Within r²SCAN+D3(BJ)-ATM, the (0 1 0) surface plane of monoclinic VHfO4 in P2/c, #13 (5.1 Å film) is found to have a magnetic moment of 0.17 μB per atom. The (1 0 0) surface plane of tetragonal Zn4O3S in I-42m, #121 (9.6 Å film) was studied in HSE12s, where its electron affinity equals 3.90 eV.